Simulation summary

- platinum nickel selenide (Pt$_3$NiSe$_8$) in R$\bar{3}$m, no. 166: r2SCAN+rVV10 (remark: doubtful: it includes the strain energy of another functional's geometry) formation energy -0.39 eV/atom
- NiVO4 in P2/c, at 4.5 GPa: WC density of states within about 0.4 eV of the Fermi level 0.415 states/eV per atom, spin polarisation near the Fermi level 39.86 %, largest spin moment on one atom 0.681 μB
- vanadium tin oxide (V$_3$SnO$_8$) in P2, no. 3: r2SCAN meta-GGA lattice constant a 4.540 Å, lattice constant b 5.509 Å, lattice constant c 4.938 Å, density 5.372 g/cm³, mean distance to the nearest neighbour 1.865 Å, β of the conventional cell 90.63 °
- Hg2Cd2S3Se in Pmm2: CAM-B3LYP onset of strong absorption (10 per μm) 3.925 eV, reflectance at 589 nm 14.98 %, refractive index at 589 nm 2.263, extinction coefficient at 589 nm 0.000, refractive index at 193 nm 2.267, extinction coefficient at 193 nm 1.188
- gallium aluminum phosphide (GaAl$_3$P$_4$) in Pmm2, no. 25, +0.75% biaxial strain in the (100) plane: DD-RSH-CAM calculated band gap 2.28 eV
- Co-Ag-Cu compound Co$_3$Ag$_2$Cu$_2$ in I4mm, no. 107: DFT (PBEsol) density of states within about 0.2 eV of the Fermi level 0.914 states/eV per atom, spin polarisation near the Fermi level -65.98 %, largest spin moment on one atom 1.663 μB
- Mg-Pd-Cd compound MgPd$_5$Cd$_2$ in I4/mmm, no. 139, on the lattice of MgPd5Zn2: HSE06 hybrid DFT calculated band gap 0.00 eV
- Rb$_2$Si$_3$Te$_5$ in C2/m, no. 12: vdW-DF-cx formation energy -0.34 eV/atom